Simulation summary

compound	symmetry	method	G-modulus [GPa]	elastic modulus [GPa]
Mn5Co6Si	Immm	DFT (r2SCAN)	128	321
KSbO3-type La₃Ir₃O₁₁	-	DFT (r2SCAN)	57	153
AgCuCdSiSe4	Pc	r²SCAN+rVV10	19	51
YU₂O₇	#166	DFT (r2SCAN)	62	168
PdPt₈	#139	DFT (r2SCAN)	60	167
Sc3GaN2	P63/mmc	r²SCAN+rVV10	103	249
Ag₂Cr₃TaS₈	#166	DFT (r2SCAN)	28	76
Mg₃Zr₃N	#227	r²SCAN+rVV10	56	142
Na2SnBi	P4/mmm	r²SCAN+rVV10	19	48
Mg₂SnSe₄	#82	r²SCAN+rVV10	16	41
Au2CdSn	P21/m	DFT (r2SCAN)	12	35
Sc6SiS5	C2/m	DFT (r2SCAN)	62	153